Computed values

[r2SCAN] La3Ir2B2N3 (I4/mmm): atomic volume = 15 Å^3/atom